Simulation summary

Within DFT-PBEsol, NbSe2Sn (P-6m2, No. 187) is found to have a cell volume per atom of 22.9 Å³/atom.
BaCaMo4O8 (Amm2, No. 38) (+3.6% uniaxial strain along [001]) was studied in DFT-r2SCAN, where its electronic density of states near the Fermi level (within about 0.4 eV) equals 0.303 states/eV per atom.
Within DFT-PBEsol, Ag2BGaTe4 (I-4, No. 82) is found to have a density ρ of 6.295 g/cm3, a ⟨d_NN⟩ of 2.441 Å, a length of lattice vector a of 6.114 Å, a unit-cell parameter c of 11.39 Å and an avg. NN distance (Te) of 2.282 Å.
Br6Ca2Pb (C2/m, No. 12) was studied in HSE06+D3(BJ), where its minimum optical phonon frequency ω_min at the Γ point (imaginary modes negative) equals 12.72 cm-1.